Within r²SCAN, Sc₄MgRh₂Pd (R3̄m, rhombohedral) is found to have a unscreened plasma energy of free electrons of 3.92 eV, a least unscreened plasma energy over polarisations of 3.59 eV, a lowest plasmon of 12.53 eV, a plasmonic quality −ε1/ε2 at 633 nm of 0.03, a sunlight absorbed by an opaque piece of 44 % and a daylight through a 10 nm film of 41 %.

YGa₂Ge (P4/mmm, tetragonal) was studied in r²SCAN, where its unscreened plasma energy of free electrons equals 7.58 eV, its least unscreened plasma energy over polarisations equals 7.43 eV, its lowest plasmon equals 14.76 eV, its plasmonic quality −ε1/ε2 at 633 nm equals 0.52, its sunlight absorbed by an opaque piece equals 24 % and its daylight through a 10 nm film equals 15 %.

Within r²SCAN+rVV10, AgSb2TeS3 (R-3m) is found to have a unscreened plasma energy of free electrons of 1.84 eV, a least unscreened plasma energy over polarisations of 1.71 eV, a lowest plasmon of 16.43 eV, a sunlight absorbed by an opaque piece of 62 %, a daylight through a 10 nm film of 33 % and a width of hyperbolic range of 0.00 eV.

Y₂RuRhGa (Imm2, orthorhombic) was studied in r²SCAN, where its unscreened plasma energy of free electrons equals 3.90 eV, its least unscreened plasma energy over polarisations equals 3.10 eV, its lowest plasmon equals 13.00 eV, its sunlight absorbed by an opaque piece equals 44 %, its daylight through a 10 nm film equals 29 % and its width of hyperbolic range equals 0.00 eV.

Within r²SCAN, TaMn₂B₄ (Immm, orthorhombic) is found to have a unscreened plasma energy of free electrons of 3.97 eV, a least unscreened plasma energy over polarisations of 3.75 eV, a sunlight absorbed by an opaque piece of 44 %, a daylight through a 10 nm film of 21 % and a mean interband ε2 from 800 to 2500 nm of 33.

ordered Hf₀.₇Zr₀.₃ (Immm, orthorhombic) was studied in r²SCAN, where its unscreened plasma energy of free electrons equals 3.66 eV, its least unscreened plasma energy over polarisations equals 3.42 eV, its lowest plasmon equals 16.60 eV, its plasmonic quality −ε1/ε2 at 633 nm equals 0.01, its sunlight absorbed by an opaque piece equals 41 % and its daylight through a 10 nm film equals 22 %.

Within r²SCAN, CaCu₃Al₅ (Cmcm, orthorhombic) is found to have a unscreened plasma energy of free electrons of 4.49 eV, a least unscreened plasma energy over polarisations of 3.76 eV, a lowest plasmon of 14.31 eV, a plasmonic quality −ε1/ε2 at 633 nm of 0.15, a sunlight absorbed by an opaque piece of 35 % and a daylight through a 10 nm film of 17 %.

Within r²SCAN, V₈N (P4₂/mnm, tetragonal) is found to have a unscreened plasma energy of free electrons of 3.81 eV, a least unscreened plasma energy over polarisations of 3.15 eV, a lowest plasmon of 12.52 eV, a sunlight absorbed by an opaque piece of 39 %, a daylight through a 10 nm film of 19 % and a width of hyperbolic range of 0.00 eV.

Ti₉NbAl₂ (P4/mmm, tetragonal) was studied in r²SCAN, where its unscreened plasma energy of free electrons equals 2.44 eV, its lowest plasmon equals 17.17 eV, its plasmonic quality −ε1/ε2 at 633 nm equals 0.11, its sunlight absorbed by an opaque piece equals 38 %, its daylight through a 10 nm film equals 21 % and its width of hyperbolic range equals 0.00 eV.

Within r²SCAN, SrInSi (C2/m, monoclinic) is found to have a unscreened plasma energy of free electrons of 4.21 eV, a least unscreened plasma energy over polarisations of 3.32 eV, a lowest plasmon of 12.12 eV, a plasmonic quality −ε1/ε2 at 633 nm of 0.02, a sunlight absorbed by an opaque piece of 47 % and a daylight through a 10 nm film of 37 %.

BaPtGe₂ (Cmcm, orthorhombic) was studied in r²SCAN, where its unscreened plasma energy of free electrons equals 3.97 eV, its least unscreened plasma energy over polarisations equals 2.34 eV, its lowest plasmon equals 12.12 eV, its sunlight absorbed by an opaque piece equals 50 %, its daylight through a 10 nm film equals 36 % and its width of hyperbolic range equals 0.00 eV.

CaRh3Ga2 (P6/mmm) was studied in r²SCAN, where its unscreened plasma energy of free electrons equals 5.32 eV, its least unscreened plasma energy over polarisations equals 3.49 eV, its lowest plasmon equals 12.02 eV, its plasmonic quality −ε1/ε2 at 633 nm equals 0.59, its sunlight absorbed by an opaque piece equals 34 % and its daylight through a 10 nm film equals 31 %.

Within r²SCAN, VCoAl (Cmcm, orthorhombic) is found to have a unscreened plasma energy of free electrons of 3.17 eV, a least unscreened plasma energy over polarisations of 1.59 eV, a lowest plasmon of 19.21 eV, a plasmonic quality −ε1/ε2 at 633 nm of 0.04, a sunlight absorbed by an opaque piece of 42 % and a daylight through a 10 nm film of 23 %.

ordered La₃PTe₀.₅S₁.₅ (C2/m, monoclinic) was studied in r²SCAN+rVV10, where its unscreened plasma energy of free electrons equals 3.46 eV, its least unscreened plasma energy over polarisations equals 2.96 eV, its lowest plasmon equals 1.74 eV, its width of clear window above plasmon equals 0.00 eV, its sunlight absorbed by an opaque piece equals 53 % and its daylight through a 10 nm film equals 78 %.

Within r²SCAN, Sc₃Rh₂Al (P4/mmm, tetragonal) is found to have a unscreened plasma energy of free electrons of 4.25 eV, a least unscreened plasma energy over polarisations of 3.47 eV, a lowest plasmon of 12.96 eV, a plasmonic quality −ε1/ε2 at 633 nm of 0.11, a sunlight absorbed by an opaque piece of 45 % and a daylight through a 10 nm film of 31 %.

Within r²SCAN, Rh₃CuGa₄ (I4/mmm, tetragonal) is found to have a unscreened plasma energy of free electrons of 4.06 eV, a least unscreened plasma energy over polarisations of 3.45 eV, a lowest plasmon of 18.23 eV, a plasmonic quality −ε1/ε2 at 633 nm of 0.27, a sunlight absorbed by an opaque piece of 42 % and a daylight through a 10 nm film of 31 %.

CaCu5-type GdFe5 (P6/mmm) was studied in r²SCAN, where its unscreened plasma energy of free electrons equals 4.23 eV, its least unscreened plasma energy over polarisations equals 4.12 eV, its lowest plasmon equals 8.63 eV, its plasmonic quality −ε1/ε2 at 633 nm equals 0.02, its sunlight absorbed by an opaque piece equals 42 % and its daylight through a 10 nm film equals 24 %.

Sc₂Rh₅Te (Pbam, orthorhombic) was studied in r²SCAN, where its unscreened plasma energy of free electrons equals 2.47 eV, its least unscreened plasma energy over polarisations equals 1.69 eV, its lowest plasmon equals 12.42 eV, its sunlight absorbed by an opaque piece equals 42 %, its daylight through a 10 nm film equals 15 % and its width of hyperbolic range equals 0.00 eV.

NbCoIr (P6₃/mmc, hexagonal) was studied in r²SCAN, where its unscreened plasma energy of free electrons equals 3.27 eV, its least unscreened plasma energy over polarisations equals 2.81 eV, its lowest plasmon equals 14.24 eV, its sunlight absorbed by an opaque piece equals 42 %, its daylight through a 10 nm film equals 13 % and its width of hyperbolic range equals 0.00 eV.

Within r²SCAN, FePd₈ (I4/mmm, tetragonal) is found to have a unscreened plasma energy of free electrons of 5.88 eV, a lowest plasmon of 7.96 eV, a plasmonic quality −ε1/ε2 at 633 nm of 0.81, a sunlight absorbed by an opaque piece of 27 %, a daylight through a 10 nm film of 19 % and a width of hyperbolic range of 0.00 eV.

Within r²SCAN, Ca2Cu4AgGa3 (P-4m2) is found to have a unscreened plasma energy of free electrons of 5.89 eV, a least unscreened plasma energy over polarisations of 4.94 eV, a lowest plasmon of 12.00 eV, a plasmonic quality −ε1/ε2 at 633 nm of 1.6, a sunlight absorbed by an opaque piece of 24 % and a daylight through a 10 nm film of 38 %.

CuSn (Cmcm, orthorhombic) was studied in r²SCAN, where its unscreened plasma energy of free electrons equals 8.39 eV, its least unscreened plasma energy over polarisations equals 7.63 eV, its lowest plasmon equals 14.20 eV, its plasmonic quality −ε1/ε2 at 633 nm equals 0.86, its sunlight absorbed by an opaque piece equals 22 % and its daylight through a 10 nm film equals 17 %.

Within r²SCAN, Zr₃Co₂Rh (P4/mmm, tetragonal) is found to have a unscreened plasma energy of free electrons of 4.22 eV, a least unscreened plasma energy over polarisations of 3.17 eV, a lowest plasmon of 13.98 eV, a sunlight absorbed by an opaque piece of 45 %, a daylight through a 10 nm film of 28 % and a width of hyperbolic range of 0.00 eV.

Sc6P2Te3Se (C2/m) was studied in r²SCAN, where its unscreened plasma energy of free electrons equals 2.40 eV, its least unscreened plasma energy over polarisations equals 1.62 eV, its lowest plasmon equals 17.33 eV, its sunlight absorbed by an opaque piece equals 59 %, its daylight through a 10 nm film equals 51 % and its width of hyperbolic range equals 0.49 eV.

Pd₄Pt₄Zn (I4/mmm, tetragonal) was studied in r²SCAN, where its unscreened plasma energy of free electrons equals 5.64 eV, its plasmonic quality −ε1/ε2 at 633 nm equals 0.77, its sunlight absorbed by an opaque piece equals 26 %, its daylight through a 10 nm film equals 21 %, its width of hyperbolic range equals 0.00 eV and its mean interband ε2 from 800 to 2500 nm equals 55.

Mg₄IrPdSi₂ (P6̄m2, hexagonal) was studied in r²SCAN, where its unscreened plasma energy of free electrons equals 4.89 eV, its least unscreened plasma energy over polarisations equals 0.68 eV, its lowest plasmon equals 16.57 eV, its sunlight absorbed by an opaque piece equals 47 %, its daylight through a 10 nm film equals 32 % and its width of hyperbolic range equals 0.77 eV.

Within r²SCAN, MnPt₅Bi (P4/mmm, tetragonal) is found to have a unscreened plasma energy of free electrons of 4.64 eV, a least unscreened plasma energy over polarisations of 4.58 eV, a lowest plasmon of 20.37 eV, a plasmonic quality −ε1/ε2 at 633 nm of 0.28, a sunlight absorbed by an opaque piece of 33 % and a daylight through a 10 nm film of 15 %.

Within r²SCAN, Sr3Au2In9 (Immm) is found to have a unscreened plasma energy of free electrons of 3.90 eV, a least unscreened plasma energy over polarisations of 3.57 eV, a lowest plasmon of 10.86 eV, a plasmonic quality −ε1/ε2 at 633 nm of 0.36, a sunlight absorbed by an opaque piece of 34 % and a daylight through a 10 nm film of 19 %.

Within r²SCAN+rVV10, Au₃HfTe₄ (P4̄3m, cubic) is found to have a unscreened plasma energy of free electrons of 2.80 eV, a lowest plasmon of 13.65 eV, a sunlight absorbed by an opaque piece of 67 %, a daylight through a 10 nm film of 44 % and a mean interband ε2 from 800 to 2500 nm of 5.2.

Within r²SCAN, YPt₂Ga₂ (I4/mmm, tetragonal) is found to have a unscreened plasma energy of free electrons of 6.26 eV, a least unscreened plasma energy over polarisations of 5.33 eV, a lowest plasmon of 14.16 eV, a plasmonic quality −ε1/ε2 at 633 nm of 1.2, a sunlight absorbed by an opaque piece of 32 % and a daylight through a 10 nm film of 49 %.

Within r²SCAN, CaRh₂GeSi (I4mm, tetragonal) is found to have a unscreened plasma energy of free electrons of 4.47 eV, a least unscreened plasma energy over polarisations of 3.99 eV, a lowest plasmon of 14.64 eV, a sunlight absorbed by an opaque piece of 46 %, a daylight through a 10 nm film of 31 % and a width of hyperbolic range of 0.00 eV.

CaCuAl (Pbcm, orthorhombic) was studied in r²SCAN, where its unscreened plasma energy of free electrons equals 3.62 eV, its least unscreened plasma energy over polarisations equals 2.79 eV, its lowest plasmon equals 12.44 eV, its plasmonic quality −ε1/ε2 at 633 nm equals 0.77, its sunlight absorbed by an opaque piece equals 33 % and its daylight through a 10 nm film equals 31 %.